r2SCAN gives Mg₃La₃NiPd₂ (space group P-62m) (biaxial ε∥ = -1%, (10-10) plane) an average DOS within approximately ±0.2 eV of the Fermi level of 0.727 states/eV per atom, a strain energy per atom of 1.150 meV/atom and an average in-plane stress (tensile positive) of -0.792 GPa.
HSE06+D3 predicts that FeO₄ (space group C2/c) (under 1.5 GPa pressure) has a photon energy at which the absorption coefficient reaches 10 μm⁻¹ of 2.189 eV, a power reflection coefficient at 589 nm of 30.57 %, an optical constant n at 589 nm of 3.435, an optical constant k at λ = 589 nm of 0.347, an optical constant n at 193 nm of 1.935 and an optical constant k at λ = 193 nm of 1.508.
HSE06 predicts that CsInSe₃ (space group Cc) (in the unit cell of CsAlSe₃) has a calculated direct gap Eg,dir of 2.692 eV.
rev-vdW-DF2 gives Pt5Al (space group P4/mmm) an average DOS within approximately ±0.2 eV of the Fermi level of 1.125 states/eV per atom.
HSE06+BSE gives CdZrF6 (space group Cmme) (on the lattice of PbZrF6) a binding energy of the lowest zero-momentum exciton of 1.250 eV, an E_opt (first bright exciton) of 5.249 eV, a photon energy at which the absorption coefficient reaches 10 μm⁻¹ of 5.149 eV, a power reflection coefficient at 589 nm of 6.527 % and an optical constant n at 589 nm of 1.686.
PBEsol gives MnNiCl6 (space group P-31m) a largest atomic spin magnetic moment of 2.723 μB.
MS-PBEl gives Ti3O (space group R32) an average DOS within approximately ±0.4 eV of the Fermi level of 0.687 states/eV per atom.
PET-OMat-S (machine-learned potential) gives Sc₄CoAg₂Ga (space group R-3m) a volume per atom of 18.7 Å³ per atom.
r²SCAN+rVV10 predicts that Ra2LaOsO6 (space group Fm-3m) has a photon energy at which the absorption coefficient reaches 10 μm⁻¹ of 3.257 eV, a power reflection coefficient at 589 nm of 17.10 %, an optical constant n at 589 nm of 2.410, an optical constant k at λ = 589 nm of 0.001, an optical constant n at 193 nm of 2.828 and an optical constant k at λ = 193 nm of 0.965.
DD-r²SCANH gives montroydite (HgO) (space group Pnma) (-2.4% strain along the [010] axis, no transverse cell relaxation) a calculated bandgap energy of 2.27 eV. In experiments on unstrained HgO (montroydite, Pnma), the band gap is 1.9 eV.
LAK predicts that HfTaSi₂C₄ (space group P3m1) has an average DOS within approximately ±0.2 eV of the Fermi level of 0.350 states/eV per atom.
PET-OMat-S (machine-learned potential) gives Li₃AgLu₄Se₈ (space group P-3m1) (remark: without LO-TO splitting) an ω_max(Γ) of 290 cm-1.